Calculated properties

| crystal | space group | theory | enthalpy of formation [eV/atom] | experiment |
|---|---|---|---|---|
| hexagonal TiZrHf4 | P-6m2, no. 187 | DFT-PBE | 0.02 | - |
| orthorhombic W3Ta4BH | Amm2, no. 38 | DFT-r2SCAN | -0.12 | - |
| UAgP | P63/mmc | DFT-PBE | -0.13 | - |
| CsLuO2 | I-42d | r²SCAN+rVV10 | -2.90 | - |
| hexagonal AlMo3Y2 | P63/mmc, no. 194 | DFT-PBE | -0.08 | - |
| MgMnCo4 | F-43m | DFT-r2SCAN | -0.04 | - |
| Ba2RhZn3 | P63/mmc | DFT-r2SCAN | -0.29 | - |
| monoclinic La3BN8C3 | P2/m, no. 10 | DFT-r2SCAN | -1.00 | - |
| monoclinic Mn4AsCl5 | C2/m, no. 12 | r²SCAN+U+rVV10 | -1.22 | - |
| orthorhombic FeMgCl4 | Fdd2, no. 43 | r²SCAN+U | -1.65 | - |
| monoclinic OsInSr2O6 | P21/c, no. 14 | DFT-r2SCAN | -2.23 | - |
| NaFeCl4 | P212121 | r²SCAN+rVV10 | -1.49 | - |
| rhombohedral cadmium hexafluorozirconate (CdZrF6) | R-3, no. 148 | r²SCAN+U | -3.45 | - |
| cubic LaLiSb | F-43m, no. 216 | DFT-r2SCAN | -0.87 | - |
| CaPuF5 | P4/mmm | DFT-r2SCAN | -4.13 | - |
| alpha-ferric oxide | - | HSE06+D3 | -1.77 | formation enthalpy = -1.71 eV/atom (dehydrated at 400 C) |
| monoclinic MoBe2LiO4 | P2/c, no. 13 | r²SCAN+U | -2.43 | - |
| triclinic V2OF5 | P1, no. 1 | r²SCAN+rVV10 | -3.18 | - |
| tetragonal AlLaCaO4 | I4mm, no. 107 | DFT-HSE06 | -3.29 | - |
| rhombohedral FeCo3Se8 | R-3, no. 148 | r²SCAN+rVV10 | -0.34 | - |
| hexagonal Ba12Cr10O31B2 | P-6m2, no. 187 | r²SCAN+U | -2.68 | - |
| rhombohedral VSr2I6 | R-3, no. 148 | DFT-PBE | -1.28 | - |
| hexagonal actinium bromide (AcBr3) | P63/mmc, no. 194 | r²SCAN+D4 | -2.16 | - |
| trigonal Cu3KO2 | P-3m1, no. 164 | DFT-r2SCAN | -0.76 | - |